First-principles data

We ran PET-OMat-S (machine-learned potential) on NbTi₅C₆ [C2/m] and found that its E_f is -0.84 eV atom⁻¹.
We ran PET-MAD-S 1.6 (machine-learned potential) on Sb6TeSe3 [Pm] and found that its E_f is -0.12 eV atom⁻¹.
When MgNiIn [Pnma] is calculated with rMS-RPBEl (remark: doubtful: it includes the strain energy of another functional's geometry), the E_f is -0.17 eV atom⁻¹.
We ran vdW-DF2 on Ru6Pt4CuNiAl4 [I4/mmm] (remark: doubtful: it includes the strain energy of another functional's geometry) and found that its E_f is -0.12 eV atom⁻¹.
We ran optB88-vdW on a freestanding sheet of Hf₃PtS₈ [P2/m] (1-layer) (remark: doubtful: it includes the strain energy of another functional's geometry) and found that its E_f is -1.42 eV atom⁻¹.
When Ti₃Ir₂Zn₃ [P6̄2m] is calculated with HSE06 hybrid DFT (remark: doubtful: it includes the strain energy of another functional's geometry), the E_f is -0.60 eV atom⁻¹.
When Mg₂Cd₅S₅Se₂ [Cm] is calculated with DFT (PBEsol), the E_f is -0.82 eV atom⁻¹.
We ran DFT (PBEsol) on KBaSb [F4̄3m] and found that its E_f is -0.76 eV atom⁻¹.
We ran r2SCAN meta-GGA on ZnCd₃Ta₂N₆ [C2/m] and found that its E_f is -0.33 eV atom⁻¹.
We ran DFT (PBEsol) on RbTlIn₂I₃Cl [Pm] and found that its E_f is -0.90 eV atom⁻¹.
When Rb2KCoH6 [Fm-3m] is calculated with DFT (PBEsol), the E_f is -0.26 eV atom⁻¹.
When CaRh₂B₂ [Fddd] is calculated with MACE-MPA-0 (machine-learned potential), the E_f is -0.62 eV atom⁻¹.
We ran HSE06 hybrid DFT on MoSn₄S₁₀ [C2/m] (remark: doubtful: it includes the strain energy of another functional's geometry) and found that its E_f is -0.42 eV atom⁻¹.
We ran PET-MAD-S 1.6 (machine-learned potential) on Ru₃CuAl₄ [P4/mmm] and found that its E_f is -0.68 eV atom⁻¹.
When Ti5In2Sn [I4/mmm] is calculated with DFT-LDA (remark: doubtful: it includes the strain energy of another functional's geometry), the E_f is -0.28 eV atom⁻¹.
We ran AM05 on Mg₄Au₃In [R3̄m] (remark: doubtful: it includes the strain energy of another functional's geometry) and found that its E_f is -0.47 eV atom⁻¹.
We ran TM on LaScAl4 [F-43m] and found that its E_f is -0.44 eV atom⁻¹.
When Hf2Ti2Se5Te3 [Pm] is calculated with HSE06+D3(BJ) (remark: doubtful: it includes the strain energy of another functional's geometry), the E_f is -1.18 eV atom⁻¹.
We ran DFT (PBEsol) on Ni5Cu6 [C2/m] and found that its E_f is 0.02 eV atom⁻¹.
We ran OFR2 on Ti2TaSi4Ge2 [C2] (remark: doubtful: it includes the strain energy of another functional's geometry) and found that its E_f is -0.44 eV atom⁻¹.
When Mn₄NiAuN₂ [P6̄m2] is calculated with DFT (PBEsol), the E_f is -0.22 eV atom⁻¹.
When InCu₃O₂ [Ibam] is calculated with SevenNet-l3i5 (machine-learned potential) (remark: doubtful: it relaxed to a cell whose proportions differ from the given one's by over 8%), the E_f is -0.46 eV atom⁻¹.
We ran r2SCAN meta-GGA on MgY4Te5 [I4/m] and found that its E_f is -1.41 eV atom⁻¹.
We ran WC on BaHCl₂ [P2/m] (remark: doubtful: it includes the strain energy of another functional's geometry) and found that its E_f is -1.96 eV atom⁻¹.
We ran optB88-vdW on BaMgSi [Pnma] (remark: doubtful: it includes the strain energy of another functional's geometry) and found that its E_f is -0.49 eV atom⁻¹.
We ran rVV10 on a freestanding sheet of BiIn₂Sb₃Te₉ [Cm] (1-layer) and found that its E_f is -0.08 eV atom⁻¹.
We ran r2SCAN+D3(BJ) on Mg₂Ga₂Al₃ [C2/m] (remark: doubtful: it includes the strain energy of another functional's geometry) and found that its E_f is -0.06 eV atom⁻¹.
We ran DFT (PBEsol) on Ba2LiAg3In2Ge2 [Pmm2] and found that its E_f is -0.32 eV atom⁻¹.
We ran r2SCAN meta-GGA on Co₂NiB [I4̄] and found that its E_f is -0.15 eV atom⁻¹.
When Au₂AgZn [P4/mmm] is calculated with BEEF-vdW (remark: doubtful: it includes the strain energy of another functional's geometry), the E_f is -0.10 eV atom⁻¹.
We ran DFT (PBEsol) on Cs₄Pb₄I₃Cl₉ [Pm] and found that its E_f is -1.47 eV atom⁻¹.
When CaB₂SiO₆ [R3̄] is calculated with DFT-LDA (remark: doubtful: it includes the strain energy of another functional's geometry), the E_f is -3.07 eV atom⁻¹.